Calculations on CaPd3Bi2 (space group C2/m) with r²SCAN yield a real part of the relative permittivity at 633 nm of -2.7 and an imaginary part of the dielectric function at 633 nm of 14.